{"compound": "Fe7CoN2", "space_group": "I4/mmm", "method": "PBEsol+SOC", "calculated band gap [eV]": 0.00}